Computed values

| crystal | space group | theory | result |
|---|---|---|---|
| LiAgNpCl6 | No. 163 | r²SCAN+U | electric field gradient (EFG) V_zz at lithium nuclei -0.013 ×10²¹ V/m²; EFG asymmetry parameter η at the Li site 0.00; absolute value of eQV_zz/h at the lithium nucleus 0.012 MHz; highest-frequency Li NQR line 0.006 MHz; electric field gradient (EFG) V_zz at silver nuclei -0.45 ×10²¹ V/m²; EFG asymmetry parameter η at the Ag site 0.00 |
| Sc2ZrRh3 | Cmmm | DFT (r2SCAN) | electric field gradient (EFG) V_zz at scandium nuclei -0.21 ×10²¹ V/m²; EFG asymmetry parameter η at the Sc site 0.30; absolute value of eQV_zz/h at the scandium nucleus 1.10 MHz; highest-frequency Sc NQR line 0.234 MHz; electric field gradient (EFG) V_zz at zirconium nuclei 0.76 ×10²¹ V/m²; EFG asymmetry parameter η at the Zr site 0.17 |
| K2MnHf2Se6 | No. 12 | r²SCAN+rVV10 | electric field gradient (EFG) V_zz at potassium nuclei -1.86 ×10²¹ V/m²; EFG asymmetry parameter η at the K site 0.09; absolute value of eQV_zz/h at the potassium nucleus 2.71 MHz; highest-frequency K NQR line 1.36 MHz; electric field gradient (EFG) V_zz at manganese nuclei 0.192 ×10²¹ V/m²; EFG asymmetry parameter η at the Mn site 0.32 |
| Fr2YbI4 | No. 139 | r²SCAN+rVV10 | electric field gradient (EFG) V_zz at francium nuclei -3.58 ×10²¹ V/m²; EFG asymmetry parameter η at the Fr site 0.00; electric field gradient (EFG) V_zz at ytterbium nuclei -3.01 ×10²¹ V/m²; EFG asymmetry parameter η at the Yb site 0.00 |